DFT results

- strontium nitride (Sr₃N₂) [C2/m]: DFT (PBEsol) volume 20.7 Å³/atom
- MoTiCN [R3m], at 7.5 GPa: hybrid DFT (HSE06) density of states within about 0.2 eV of the Fermi level 0.277 states/eV per atom, mean Fermi velocity 6.959 10⁵ m/s